Al$_2$InPd$_8$ (space group C2/m) was studied in PET-OMat-S (machine-learned potential), where its lowest zone-center optical phonon frequency (negative if imaginary) equals 69.15 cm^-1. Ti$_4$SiC$_2$S (space group P$\bar{6}$m2) was studied in PET-OMAD-S (machine-learned potential), where its lowest zone-center optical phonon frequency (negative if imaginary) equals 139.8 cm^-1. Within PET-OMat-S (machine-learned potential), Ni$_4$CoFe (space group Pmm2) is found to have a lowest zone-center optical phonon frequency (negative if imaginary) of 98.91 cm^-1. Cu$_2$Ti (space group P6/mmm) was studied in PET-OMat-S (machine-learned potential), where its lowest zone-center optical phonon frequency (negative if imaginary) equals 80.59 cm^-1. Within PBEsol, Tl2HgSe2 (space group Pbam) is found to have a lowest zone-center optical phonon frequency (negative if imaginary) of 15.84 cm^-1. CoNi2InSb (space group P-6m2) was studied in PBEsol, where its lowest zone-center optical phonon frequency (negative if imaginary) equals 85.23 cm^-1. Mn$_2$YSi (space group R3m) was studied in PBEsol, where its lowest zone-center optical phonon frequency (negative if imaginary) equals 141.9 cm^-1. Within PET-MAD-S 1.6 (machine-learned potential), Ru$_4$NbTi$_3$ (space group P4/mmm) is found to have a lowest zone-center optical phonon frequency (negative if imaginary) of 74.46 cm^-1.